Computed values

Li2HfTiRhIrGeSi in R3m by DFT (r2SCAN) → heat of formation -0.8 eV atom⁻¹
KLi2P9 in P1 by hybrid DFT (HSE06) → heat of formation -0.3 eV atom⁻¹
stannous selenide in P2_1/m by DFT (r2SCAN) → heat of formation -0.4 eV atom⁻¹; vs lab value: SnSe (Pnma): formation enthalpy -88.7 kJ/mol, or -0.46 eV/atom (298.15 K)
AuZn2 in Pnma by DFT (r2SCAN) → heat of formation -0.2 eV atom⁻¹